Calculated properties

Crystal  Space group  Method  Volume [Å³ per atom]
orthorhombic AgAlTeS  I2₁2₁2₁, orthorhombic  r2SCAN meta-GGA  26
orthorhombic La₄O₄SeS₂  Amm2, orthorhombic  r2SCAN meta-GGA  21